Computed values

Task: estimate the DFT (r2SCAN) result for selenium replacing silicon at the interface of C54 TiSi₂(311) on Si(111) (0.43×10¹⁴ atoms/cm²) (remark: the contact is strongly strained; an idealized interface; this method failed its lab check).
Answer: solute segregation energy ΔE_seg referenced to a bulk-like site in Si -2.06 eV and dopant energy at the interface minus that in bulk C54-TiSi₂ -0.54 eV

Task: estimate the hybrid DFT (HSE06) result for indium replacing germanium or silicon at the interface of Si₀.₅Ge₀.₅ grown on (001)-oriented germanium (1.55×10¹⁴ atoms/cm²) (remark: the alloy is an ordered stand-in).
Answer: solute segregation energy ΔE_seg referenced to a bulk-like site in Ge 0.02 eV, energy of segregation to the interface from within Si₀.₅Ge₀.₅ -0.22 eV and partition energy ΔE_part (Si₀.₅Ge₀.₅ − Ge) 0.24 eV

Q: What does DFT (r2SCAN) give for S_(Ge,Si) at the Ti₅Si₃(0001)/Si₀.₅Ge₀.₅(111) interface (1.88×10¹⁴ atoms/cm²) (remark: another sort of site lies lower; the contact is strongly strained; a lone dopant may differ; an idealized interface; this method failed its lab check)?
A: The energy of segregation to the interface from within Si₀.₅Ge₀.₅ is -3.49 eV, the energy of segregation to the interface from within Ti₅Si₃ is -1.55 eV and the dopant energy in bulk Ti₅Si₃ relative to bulk Si₀.₅Ge₀.₅ is -1.93 eV.

Q: What does DFT (r2SCAN) give for MoSi₂(110)/Si(001) interface with interstitial H (1.12×10¹⁴ atoms/cm²) (remark: an idealized interface; this method failed its lab check)?
A: The solute segregation energy ΔE_seg referenced to a bulk-like site in Si is -1.66 eV, the energy of segregation to the interface from within MoSi₂ is -1.26 eV, the partition energy ΔE_part (MoSi₂ − Si) is -0.40 eV and the ΔφBn, doped minus clean interface is -0.05 eV.